DFT results

crystal  symmetry  functional  maximum acousto-optical figure of merit n⁶p²/(ρv³) for longitudinal sound waves [10⁻¹⁵ s³/kg]  maximum Brillouin figure of merit n⁷p²/(ρv) [10⁻⁹ m² s/kg]  pressure dependence of the mean index of refraction d⟨n⟩/dP [10⁻³ per GPa]  max. stress optical coefficient (SOC) [per TPa]
Bi2Te3O8(TeO3)  P21/c  r2SCAN+rVV10  28.40  690.6  21.27  12.56
zinc telluride  -  r2SCAN+rVV10  11.83  36.0  -3.68  32.39
thallium tetrafluoroaluminate  P4/mmm, no. 123  r2SCAN+rVV10  3.86  79.7  6.01  4.26
orthorhombic antiperovskite Ba$_3$GeO  -  r2SCAN+rVV10  292.31  13535  46.07  92.7
LiKS  P6$_3$/mmc, no. 194  r2SCAN+rVV10  1.46  55.1  6.30  4.70
BeTe  F-43m  r2SCAN+rVV10  4.76  254  5.83  18.5
SnZnCs$_2$Te$_4$  I-42m, no. 121  r2SCAN+rVV10  182.41  2029  67.13  93.5
SnGa$_6$Te$_{10}$  C2, no. 5  r2SCAN+rVV10  504.76  6183  115.62  56.98
La$_2$OC$_2$N$_4$  C2/c, no. 15  r2SCAN+rVV10  4.26  259.5  4.56  13.8
WLa$_6$O$_{12}$  R-3, no. 148  r2SCAN+rVV10  1.93  79.7  2.24  7.00
bismuth(III) selenite  P2$_1$/c, no. 14  r2SCAN+rVV10  32.73  536.5  24.31  13.5
rock-salt lithium bromide  Fm-3m, no. 225  r2SCAN+rVV10  4.95  133.7  14.95  5.00